With PBEsol ΔSCF on r2SCAN+rVV10 geometries, we obtain for a C atom (in C4H10Ga; bonded to 3 H and C; one of 2 alike) of reacted GaEt3 (split into C4H10Ga (on Ge) and C2H5 (on Ge)) on bare Ge(100), with buckled dimers (p(2×2)) (coverage 0.78 per nm²) (remark: not checked against measurements; other products may be lower) a shift in carbon 1s binding energy from that of carbon bonded to 3 H and one C in gaseous triethylgallium (TEG) of -1.05 eV.
Calculations on a C atom (in a molecule with no bond to the surface; bonded to N and 2 C; C-N 1.38 Å, C-C 1.40 to 1.41 Å) of intact adsorbed benzotriazole on Ru(0001) with one fcc-bound H atom per top-layer Ru atom (adsorbed at an areal density of 0.99/nm²) with r2SCAN ΔSCF on r2SCAN+rVV10 geometries (remark: not checked against measurements; a charge-transfer final state, so the main line may lie higher) yield a core-level C 1s binding-energy shift (relative to C bonded to N and 2 C in gaseous benzotriazole, 1.38, 1.40 and 1.41 Å from its heavy neighbours, after adding the adsorbate-free surface's work function) of -1.12 eV and a final-state (screening) part of the C 1s shift (relative to C bonded to N and 2 C in gaseous benzotriazole, 1.38, 1.40 and 1.41 Å from its heavy neighbours, after adding the adsorbate-free surface's work function) of -1.54 eV.
With r2SCAN ΔSCF on r2SCAN+rVV10 geometries, we obtain for a C atom (bonded to N and 2 C; one of 2 alike) of intact adsorbed benzotriazole on Mo(110), with half a layer of O in threefold hollows (2×1) (coverage 0.89 per nm²) (remark: not checked against measurements) a core-level C 1s binding-energy shift (relative to C bonded to N and 2 C in gaseous benzotriazole, a mean over 2 such atoms, after adding the adsorbate-free surface's work function) of -0.74 eV, an initial-state part of the C 1s shift (relative to C bonded to N and 2 C in gaseous benzotriazole, a mean over 2 such atoms, after adding the adsorbate-free surface's work function) of 1.73 eV and a final-state (screening) part of the C 1s shift (relative to C bonded to N and 2 C in gaseous benzotriazole, a mean over 2 such atoms, after adding the adsorbate-free surface's work function) of -2.47 eV.
Calculations on a C atom (in a molecule with no bond to the surface; bonded to H and 2 N; C-N 1.32 to 1.35 Å) of intact adsorbed 1,2,4-triazole on α-cristobalite SiO2(101) with 2.4 OSiMe3 and 2.4 OH per nm² (coverage 0.61 per nm²) with HSE06 ΔSCF on r2SCAN+rVV10 geometries (remark: not checked against measurements; one of several forms of this termination) yield a core-level C 1s binding-energy shift (relative to C bonded to H and 2 N in gaseous triazole, 1.32 and 1.36 Å from its heavy neighbours) of -0.90 eV.
Calculations on a C atom (in C5H7O2; bonded to 3 H and C; one of 2 alike) of reacted acetylacetone (enol) (split into C5H7O2 (on Hf) and H (on O)) on hydroxylated m-HfO₂(001) slab with 7.6 bridge-bonded OH per nm² of surface (adsorbed at an areal density of 0.95/nm²) with r2SCAN ΔSCF on r2SCAN+rVV10 geometries (remark: not checked against measurements; other products may be lower) yield a C 1s core-level shift relative to C bonded to 3 H and C in gas-phase Hacac, averaged over 2 such atoms of -1.18 eV, an initial-state part of the C 1s shift (relative to C bonded to 3 H and C in gaseous Hacac, a mean over 2 such atoms) of 0.01 eV and a final-state (screening) part of the C 1s shift (relative to C bonded to 3 H and C in gaseous Hacac, a mean over 2 such atoms) of -1.19 eV.
With r2SCAN ΔSCF on r2SCAN+rVV10 geometries, we obtain for a C atom (bonded to 3 H and C; C-C 1.51 Å; one of 6 alike) of intact adsorbed Ti(OiPr)4 on bare Cu(111) surface (adsorbed at an areal density of 0.67/nm²) (remark: not checked against measurements; the hole is probably overscreened in this small cell) a core-level C 1s binding-energy shift (relative to C bonded to 3 H and C in gaseous Ti(OiPr)4, after adding the adsorbate-free surface's work function) of -0.02 eV and a final-state (screening) part of the C 1s shift (relative to C bonded to 3 H and C in gaseous Ti(OiPr)4, after adding the adsorbate-free surface's work function) of -1.56 eV.
Calculations on a C atom (bonded to 3 H and C) of intact adsorbed BuSH on bare W(110) (coverage 0.88 per nm²) with PBEsol ΔSCF on r2SCAN+rVV10 geometries (remark: not checked against measurements; at best metastable, as a reacted form is lower; the hole is probably overscreened in this small cell) yield a core-level C 1s binding-energy shift (relative to C bonded to 3 H and C in gaseous BuSH, after adding the adsorbate-free surface's work function) of -0.87 eV.
Calculations on the carbon–fluorine complex (CO–FO) in sapphire (aluminum(III) oxide) (charge -3, atom: C with 5 Al at 1.89 to 2.07 Å, part of the defect) with HSE06 ΔSCF on r2SCAN geometries (remark: such values missed their lab check) yield a ΔE_B(C 1s) relative to C_Al (q = +1) of -13.41 eV.
Calculations on a C atom (bonded to 4 Si at 1.91 to 1.94 Å; 3.1 Å from the defect's centre; 0.5 Å into the 4H-SiC from the interface at the C face (000-1) of 4H-SiC) at a C dangling bond (backed by three Si) with N in place of the C (charge 0; 0.9 Å into the 4H-SiC from the interface at the C face (000-1) of 4H-SiC) in a stack of SiO₂ on 4H-SiC(0001) and (000-1) with HSE06 ΔSCF (remark: atoms' shifts narrowly missed their lab check; one small model of the interface) yield a C 1s BE shift vs. the same atom without the defect of 0.11 eV.
With PBEsol ΔSCF on r2SCAN+rVV10 geometries, we obtain for a C atom (bonded to 3 H and C; one of 2 alike) of intact adsorbed HNEt2 on bare Rh(111) surface (adsorbed at an areal density of 1.01/nm²) (remark: not checked against measurements) a core-level C 1s binding-energy shift (relative to C bonded to 3 H and C in gaseous HNEt2, after adding the adsorbate-free surface's work function) of -0.74 eV.
Calculations on a C atom (in a molecule with no bond to the surface; bonded to 2 H and 2 C) of intact adsorbed (3-aminopropyl)triethoxysilane on β-Si3N4(0001) with 6.0 NH2 and 6.0 NH per nm² (coverage 0.67 per nm²) with PBEsol ΔSCF on r2SCAN+rVV10 geometries (remark: not checked against measurements) yield a core-level C 1s binding-energy shift (relative to C bonded to 2 H and 2 C in gaseous APTES) of -0.89 eV.
Calculations on a C atom (bonded to H, 2 C and Zr; one of 5 alike) of intact adsorbed ZrCp(NMe2)3 on clean (110) surface of GaAs (adsorbed at an areal density of 0.74/nm²) with PBEsol ΔSCF on r2SCAN+rVV10 geometries (remark: not checked against measurements) yield a shift in C 1s binding energy relative to the C with H, 2 C and Zr neighbours in gaseous ZrCp(NMe2)3 of -0.16 eV.